Simulation summary

Task: estimate the SevenNet-0 (machine-learned potential) result for PbHg<sub>3</sub>STe<sub>3</sub> in R3m, rhombohedral.
Answer: lowest Γ-point phonon frequency excluding acoustic modes (imaginary reported as negative) 11.08 cm⁻¹

Task: estimate the PET-OMAD-S+D3(BJ) (machine-learned potential) result for C29H23OP in Cc (remark: doubtful: the cell isn't fully relaxed).
Answer: lowest Γ-point phonon frequency excluding acoustic modes (imaginary reported as negative) 27.13 cm⁻¹

Q: What does rVV10 give for C<sub>10</sub>H<sub>4</sub>F<sub>2</sub>O<sub>2</sub>Se in Pnma, orthorhombic?
A: The lowest Γ-point phonon frequency excluding acoustic modes (imaginary reported as negative) is 20.79 cm⁻¹.

Task: estimate the PBEsol result for Ga3AlSbAs3 in P3m1.
Answer: lowest Γ-point phonon frequency excluding acoustic modes (imaginary reported as negative) 40.24 cm⁻¹

Task: estimate the PET-OMAD-S (machine-learned potential) result for Nb3C2N in Immm.
Answer: lowest Γ-point phonon frequency excluding acoustic modes (imaginary reported as negative) 54.91 cm⁻¹

Task: estimate the WC result for CrCd<sub>3</sub> in Pm-3m, cubic (remark: not the ground state).
Answer: lowest Γ-point phonon frequency excluding acoustic modes (imaginary reported as negative) 98.00 cm⁻¹

Q: What does PET-OMat-S (machine-learned potential) give for Sc<sub>3</sub>Pd<sub>4</sub>Zn<sub>2</sub> in C2/m, monoclinic?
A: The lowest Γ-point phonon frequency excluding acoustic modes (imaginary reported as negative) is 44.24 cm⁻¹.

Q: What does HSE06 give for Pt<sub>7</sub>In in Fm-3m, cubic?
A: The lowest Γ-point phonon frequency excluding acoustic modes (imaginary reported as negative) is 84.23 cm⁻¹.